Calculated properties

compound & symmetry & system & method & remark & result & measured \\
\hline
MnFe$_2$B & I$\bar{4}$, No. 82 & - & PET-OMat-S (machine-learned potential) & - & B$_0$ 175 GPa & - \\
L12 MnNi3 & Pm-3m & - & DFT-r2SCAN & - & magnetization M 1.38 Bohr magnetons per atom & saturation moment per atom = 1.015 μB (ordered, annealed 3 weeks at 470 C, extrapolated to infinite field and 0 K, specific magnetization) \\
YIr3AlB & P63/mmc & - & PET-OMat-S (machine-learned potential) & doubtful: the cell and its end members may not have kept one structure & enthalpy of mixing ΔH$_{mix}$ from the P6/mmm end members YIr$_3$B$_2$ and YIr$_3$Al$_2$ 184.7 meV per atom & - \\
Ca$_2$Rh$_4$GaSn$_3$ & C222, No. 21 & Pb$_\text{Sn}$ defect (4-fold site), 1 in every 9 substituted & r²SCAN+rVV10 & - & DOS within ~0.4 eV of E$_F$ 0.465 states/eV per atom & - \\
Co$_3$Cu & - & (11$\bar{2}$0)-oriented film, approximately 7 Å thick, {110} in cubic notation, with silver replacing the outermost copper & DFT-PBEsol & - & E$_{vac}$ − E$_F$ 4.41 eV & - \\
Fe$_5$Pt$_4$Pd & P2/m, No. 10 & Cr$_\text{Fe}$ defect (next to 4 Fe, 2 Pd and 6 Pt), 1 in every 20 substituted & DFT-HSE06 & doubtful: the cell isn't fully relaxed & energy of substitution 0.73 eV & - \\
TiRhPtAu & I-4m2 & (100) surface, 9.9 Å film & DFT-HSE06 & - & DOS within ~0.2 eV of E$_F$ 0.427 states/eV per atom & - \\
SC16 gallium arsenide & Pa$\bar{3}$, No. 205 & Cl$_\text{As}$ defect, 1 in every 16 substituted & DFT-PBEsol & - & energy of substitution 0.08 eV & - \\
In$_8$Te$_2$Se$_3$S$_3$ & - & V$_\text{Te}^{×}$ defect (site 2 of 2) in a sheet, 32 atoms/cell & DFT-r2SCAN & doubtful & electron affinity 4.70 eV & - \\
InGaSeTe & P63mc & sheet, 1 layer & DFT (LDA) & doubtful & electron affinity 4.55 eV & - \\
Li$_2$Cu$_2$TeO$_6$ & C2/m, No. 12 & Cu$_\text{Li}^{×}$ defect, 33-site supercell, all Δμ = 0 relative to the elemental phases & optPBE-vdW & doubtful: it includes the strain energy of another functional's geometry & formation enthalpy 3.46 eV & - \\
ScPt$_2$Si$_2$ & P4/nmm, No. 129 & Zr$_\text{Sc}$ defect, 1 in every 8 substituted & DFT-PBEsol & - & energy of substitution 0.13 eV & - \\
LaScRhSi$_2$ (100) surface & I$\bar{4}$m2, No. 119 & d$_{slab}$ = 8.3 Å & DFT-r2SCAN & - & DOS within ~0.2 eV of E$_F$ 0.681 states/eV per atom & - \\
SnSi$_4$C$_3$Ge$_2$ & Imm2, No. 44 & nanosheet, layer count 1 & rev-vdW-DF2 & - & DOS within ~0.2 eV of E$_F$ 0.180 states/eV per atom & - \\
Sc$_2$IrCu & P4/mmm, No. 123 & V$_\text{Sc}^{×}$ defect, 32-site supercell, all Δμ = 0 relative to the elemental phases & PET-OMat-S (machine-learned potential) & - & formation enthalpy 2.82 eV & - \\
D022 NbPd3 & I4/mmm & Ge substituting for Pd (site 1 of 2), 6.67% Ge & DFT (LDA) & - & DOS within ~0.4 eV of E$_F$ 0.569 states/eV per atom & - \\